Calculated properties

* WMoPt3Al7 (#149), Ga-for-Pt substitution (Ga_Pt) (site 2 of 3), 16.7% Ga: PBE mean density of states in a window of roughly ±0.4 eV centred on E_F 0.495 states/eV per atom
* TiCo2Al (P4/mmm), (110) surface, 6.2 Å film: vdW-DF-cx (remark: doubtful: it includes the strain energy of another functional's geometry) specific surface energy 2.4 J m⁻²
* W3MoSe8 (Pmm2), Bi substituting for Se (site 3 of 4), 1 in 16: r²SCAN+rVV10 (remark: doubtful: the moment doesn't fit the electron count, so bands are partly filled on this k-mesh) cell spin magnetic moment 0.826 Bohr magnetons, max. atomic spin moment m_s 0.162 Bohr magnetons
* Li2MgMn3O8 (#166), neutral Li vacancy (V_Li), 28-atom cell: PBE calculated largest gap near E_F 0.813 eV, calculated energy gap between occupied and unoccupied states 0.000 eV
* TlAuP2 (R3m), (11-20) surface, 6.1 Å film: r2SCAN (remark: doubtful: it includes the strain energy of another functional's geometry) specific surface energy 0.3 J m⁻²
* zincite (ZnO), (10-10) slab, 11.2 Å film: PBE (remark: doubtful: it includes the strain energy of another functional's geometry) specific surface energy 0.9 J m⁻²
* (001)-oriented MoGe2 surface (#62), 8.5 Å film: PET-MAD-S 1.6 (machine-learned potential) specific surface energy 2.5 J m⁻²
* Cs2AgCrCl6 (#164), neutral Cs self-interstitial (Cs_i), 30-atom cell, from the pure elements: PET-OMat-S (machine-learned potential) formation energy E_f -0.8 eV